Q: What does r²SCAN with semicore states give for a Ga atom (bonded to 4 O at 1.83 to 1.89 Å) (the lower in coupling of 2 such) in amorphous phase of InGaZnO$_{4}$ (270 K/ps quench) (melt-quench model no. 4, without defects) (remark: such values missed their lab check; a learned potential made the glass)?
A: The quadrupole interaction constant C_Q of the ⁷¹Ga nucleus is 12.0 MHz.